Formula; Symmetry; System; Method; Result
2H-WSe2; -; Cl–Re defect pair (Cl_{Se}–Re_{W}); r²SCAN; "E(1+/2+) - E_VBM 0.09 eV; E(0/1+) - E_VBM 0.57 eV"
SnCaO3; Pnma; O vacancy (V_{O}), Wyckoff position 8d at (0.2, 0.55, 0.7), chemical potential limit that minimizes the defect formation energy; r²SCAN with HSE06 band edges; formation energy with the Fermi level at midgap 0.24 eV